{"compound": "Ge₃SeSnTe₃", "space_group": "Cm", "system": "(001) biaxial strain, ε_∥ = +2%, ε_⊥ = 0", "method": "DFT (LDA)", "remark": "doubtful", "conduction-band effective mass [mₑ]": 0.22}